Simulation summary

We ran N12-SX on neutral K$_{\mathrm{i}}$ in trigonal Cd1 Cl6 K1 Sb1 [P312] (27-atom cell) and found that its computed largest E$_g$ near the Fermi energy is 2.654 eV, its computed highest occupied to lowest unoccupied eigenvalue gap is 1.722 eV, its net spin magnetization integrated over the cell is 1 μ_B and its maximum local spin moment is 0.592 μ_B.